* ZrB2 (P6/mmm), AlB2-type structure, in tension along [0001], other stresses relaxed: r2SCAN length of the most stretched Zr–B bond at 0% tensile strain 2.549 angstrom, length of the most stretched Zr–B bond at 1% tensile strain 2.559 angstrom, length of the most stretched Zr–B bond at 2.5% tensile strain 2.574 angstrom, length of the most stretched Zr–B bond at 5% tensile strain 2.601 angstrom, length of the most stretched Zr–B bond at 7.5% tensile strain 2.628 angstrom, length of the most stretched Zr–B bond at 10% tensile strain 2.657 angstrom